rhombohedral K₂SrGe₄ (space group R3m) | HSE06 | computed smallest valence-to-conduction band separation at the same k-point: 1.56 eV | crystallographic density D_x: 3.52 g cm⁻³
monoclinic Ca₃B₂N₄ (space group C2/m) | r2SCAN | computed smallest valence-to-conduction band separation at the same k-point: 2.20 eV
tetragonal Cs₂NaLaP₂ (space group P4₂/nmc) | HSE06 | computed smallest valence-to-conduction band separation at the same k-point: 2.10 eV
cubic LiPaF₆ (space group Fm3̄m) | r2SCAN | computed smallest valence-to-conduction band separation at the same k-point: 4.98 eV
NaAuO2 (space group Pmma) | HSE06 | computed smallest valence-to-conduction band separation at the same k-point: 3.17 eV
monoclinic KSbSe₂ (space group C2/c) | HSE06 | computed smallest valence-to-conduction band separation at the same k-point: 1.80 eV
thortveitite-type scandium disilicate | HSE06 | computed smallest valence-to-conduction band separation at the same k-point: 6.57 eV | crystallographic density D_x: 3.39 g cm⁻³ | energy relative to competing phases: -26 meV/atom [expt.: density 3.3 g/cm³ (thortveitite)]
rhombohedral Li₃BiS₃ (space group R3̄) | HSE06 | computed smallest valence-to-conduction band separation at the same k-point: 3.18 eV
tetragonal sodium manganese dioxide (space group I4₁/amd) | HSE06 | computed smallest valence-to-conduction band separation at the same k-point: 3.56 eV | crystallographic density D_x: 4.30 g cm⁻³ [expt.: NaMnO2 (β, Pmmn): density 4.2 g/cm³]
Li3TlF6 (space group R3) | HSE06 | computed smallest valence-to-conduction band separation at the same k-point: 5.30 eV
scheelite-type BaMoO4 (space group I41/a) | PBE | computed smallest valence-to-conduction band separation at the same k-point: 4.02 eV [expt.: optical gap 4.3 eV (scheelite, powder, solid-state synthesis at 900 C, crystallite size 154 nm, UV-Vis absorption)]
triclinic CuMnO₃ (space group P1̄) | r2SCAN | computed smallest valence-to-conduction band separation at the same k-point: 0.35 eV